diffusion of the Ni self-interstitial along the coincidence interface of NiAl(110) with Ru(0001), matched at 8:15 surface cells, rotated by 30°, Ru strained by -0.2% and -2.2% by DFT (r2SCAN) (remark: this method missed its lab check; an idealized interface; a path might leave an antisite behind; may depend on the cell's width) => migration barrier in the easiest direction minus the bulk's 0.91 eV, migration barrier in the easiest direction minus the bulk's, plus the segregation energy -1.12 eV
diffusion of the Al interstitial or interstitialcy along the Σ7 (321)[-111] symmetric tilt grain boundary in diamond-cubic Si, charge +1 by DFT (r2SCAN) (remark: not checked against measurements; no finite-size charge correction; not relaxed in its magnetic state) => migration barrier in the easiest direction minus the bulk's -0.37 eV